DFT results

Task: estimate the RPBE on rescaled PBEsol geometries result for the solute Cd on the (111) surface of Ni in Fm-3m (unreconstructed, with the B step (close-packed, with a triangular microfacet), on the vicinal (332) surface with terraces 11.3 Å wide, one Cd per 7.3 Å of step, with Cd attached to the step as an adatom).
Answer: Cd magnetic moment 0.0 μB